Calculations on TaTe2H (space group R3m, #160) with optB88-vdW yield a bulk modulus B_0 of 48 GPa.
Calculations on La8AgAuAl2 (space group I4/mmm) (+1.5% shear strain between [100] and [001]) with PBEsol yield a minimum optical phonon frequency ω_min at the Γ point (imaginary modes negative) of 37.52 cm⁻¹.
With r2SCAN-L, we obtain for TiPt2S2Se4 (space group P3m1, #156) ((0001) biaxial strain, ε = -0.5%) a near-Fermi-level density of states (DOS, window half-width ≈ 0.2 eV) of 0.213 states/eV per atom.
Calculations on Ta3W2Ru (space group Cmm2, #35) with HISS yield a near-Fermi-level density of states (DOS, window half-width ≈ 0.2 eV) of 0.534 states/eV per atom.
With r2SCAN, we obtain for La2ZnNiO6 (space group R-3, #148) a volume of 11.5 Å3/atom.
With r2SCAN, we obtain for ordered In0.75Al0.25P0.25Sb0.75 (space group P3m1, #156) a volume of 31.3 Å3/atom.
Calculations on Na3LuCl6 (space group R3) with WC yield a ΔE_f of -2.11 eV atom⁻¹.
Calculations on ordered Mg0.25Zn0.75Se0.25S0.25Te0.5 (space group Pm, #6) with PBEsol yield a direction-averaged hole mass m_h (harmonic mean) of 0.262 mₑ, a Voigt–Reuss–Hill shear modulus of 22.19 GPa, a Hill-averaged Young's modulus of 58.46 GPa, a Poisson's ratio (Hill) of 0.317 and a longitudinal sound velocity v_l (polycrystalline) of 4.141 km s⁻¹.
Calculations on Cs2HgIBr3 (space group Immm) with LDA yield a volume of 39.6 Å3/atom.
Calculations on Ba2Cd2Au4ZnCu (space group C222, #21) with HISS (remark: doubtful) yield a near-Fermi-level density of states (DOS, window half-width ≈ 0.2 eV) of 0.323 states/eV per atom.
Calculations on LiScAlBiO6 (space group R3) (-3% uniaxial strain along [1-100]) with SOGGA yield an orientationally averaged electronic relative permittivity ε_r,∞ of 5.156 and an orientationally averaged refractive index in the long-wavelength limit of 2.271.
With PBEsol, we obtain for NbCuAg (space group P6_3/mmc, #194) a longitudinal sound velocity v_l (polycrystalline) of 5.309 km s⁻¹, an isotropic aggregate V_S of 2.828 km s⁻¹ and a θ_D^el of 381.7 K.
With HSE06+D3, we obtain for HfRuI4Br2 (space group C2/m) a highest zone-center phonon frequency of the computed cell of 240.3 cm⁻¹.
Calculations on VRuPtAu (space group Pmmm, #47) with r2SCAN (remark: doubtful) yield a magnetic moment of 0.07 Bohr magnetons per atom.
With PBEsol, we obtain for Zr2SnN (space group P6_3/mmc, #194) an electrical resistivity at 300 K of 16.2 μΩ cm.
Calculations on Cs3Rb3Au2Br4 (space group C2/m) with MACE-MPA-0 (machine-learned potential) yield a bulk modulus B_0 of 11 GPa.
With HSEsol, we obtain for Ga3B2As5 (space group Imm2, #44) a calculated E_gap of 1.17 eV.
Calculations on YGa3Al2 (space group P-3m1, #164) with PBEsol (remark: without LO-TO splitting) yield a highest optical phonon frequency at Γ of 269 cm⁻¹.
Calculations on HfSi5C6 (space group R3) with GFN1-xTB (tight binding) yield a volume of 12.0 Å3/atom.
With r2SCAN, we obtain for InGa3As3N (space group Pm, #6) (ε_[001] = +1.2%, uniaxial) (remark: without LO-TO splitting) a highest optical phonon frequency at Γ of 558 cm⁻¹.
With PBEsol, we obtain for CuAgHgSnS4 (space group I-4) (+2.25% biaxial strain in the (001) plane) a volume of 22.5 Å3/atom.
Calculations on K4Pd2SO5 (space group Cm, #8) with r2SCAN yield a volume of 15.3 Å3/atom.
With TM, we obtain for GeSi (space group I4/mmm) a volume of 16.9 Å3/atom.
With PBEsol, we obtain for Pd9InSb2 (space group P-3m1, #164) a volume of 15.7 Å3/atom.
With AM05, we obtain for Li2CrOF5 (space group Cm) a magnetic moment of 0.11 Bohr magnetons per atom.
Calculations on L10 AuCu (space group P4/mmm, #123) (ε_[001] = -0.8%, uniaxial) with PET-OMat-S (machine-learned potential) yield a minimum optical phonon frequency ω_min at the Γ point (imaginary modes negative) of 149.5 cm⁻¹.
Calculations on SrCuSn2Si (space group I4mm, #107) with optB86b-vdW yield a volume of 23.1 Å3/atom.
Calculations on MgZnPoTe (space group Cc, #9) with PBEsol yield a ΔE_f of -0.47 eV atom⁻¹.
Calculations on BaCuGe2 (space group R-3m, #166) with PBEsol (remark: without LO-TO splitting) yield a highest optical phonon frequency at Γ of 200 cm⁻¹.
With PBEsol+D3, we obtain for ordered Al0.75In0.25P0.5As0.25Sb0.25 (space group P1, #1) a calculated E_gap of 1.11 eV.
With MACE-MPA-0+D3(BJ) (machine-learned potential), we obtain for Cs3Au2Cl (space group Immm) a Voigt–Reuss–Hill shear modulus of 4.68 GPa, a Hill-averaged Young's modulus of 12.45 GPa, a Poisson's ratio (Hill) of 0.328, a longitudinal sound velocity v_l (polycrystalline) of 1.877 km s⁻¹, an isotropic aggregate V_S of 0.949 km s⁻¹ and a θ_D^el of 89.67 K.
Calculations on AuCu2VSe4 (space group P-42m) with PBEsol+U yield a direction-averaged hole mass m_h (harmonic mean) of 0.511 mₑ.